Simulation summary

At the r2SCAN on HSE06 geometries level, a F–N defect pair (FO–NO) in bixbyite indium(III) oxide in Ia-3 (charge +1, spin 1/2, about C1 symmetry, nucleus: In with 1 N at 2.11 Å, 4 O at 2.16 to 2.19 Å and 1 F at 2.28 Å, 2.11 Å from the atom with the most spin) shows a ¹¹⁵In nuclear quadrupole coupling constant of -239 MHz and an atomic spin population (Voronoi partitioning) of -0.008 electrons.

At the DD-PBE0 on HSE06 geometries level, an In monovacancy (VIn) in IGZO in P2/m (Ga and Zn ordered in rows, charge -2, spin 1/2, on the In site with 6 O at a mean 2.19 Å, about Cs symmetry, nucleus: In with 6 O at 2.13 to 2.23 Å, 5.07 Å from the atom with the most spin, mean of 2 alike) (remark: the sign means little, as η is near 1) shows a ¹¹⁵In nuclear quadrupole coupling constant of 153 MHz.